Simulation summary

| Formula | Symmetry | Case | Method | Remark | ⁹¹Zr hyperfine interaction tensor eigenvalue closest to zero [MHz] | ⁹¹Zr principal hyperfine coupling constant of intermediate magnitude [MHz] | Largest-magnitude principal value of the ⁹¹Zr hyperfine tensor [MHz] |
|---|---|---|---|---|---|---|---|
| hafnium zirconium oxide (HfZrO4) | Pc, #7 | fluorine-silicon pair (F_O–Si_Hf), polar orthorhombic phase, Hf and Zr in alternate (001) planes, charge 0, spin 1/2, on the O site with 2 Hf and 1 Zr at a mean 2.11 Å, about C1 symmetry, nucleus: Zr with 7 O at 2.10 to 2.29 Å, 3.3 Å from the atom with the most spin | HSE | this charge is never the stable one; the isotropic part is numerically unsure by about 3 MHz; the isotropic part lacks core polarization | -5.35 | -5.73 | -8.14 |
| ZrSiO4 | I41/amd | vacancy of Si, charge 0, spin 1, about C1 symmetry, nucleus: Zr with 8 O at 1.97 to 2.37 Å, 4.27 Å from the atom with the most spin | HSE | a lower, rearranged state exists; the state is in doubt; the isotropic part is numerically unsure by about 3 MHz; the isotropic part lacks core polarization | -2.93 | -3.00 | -4.66 |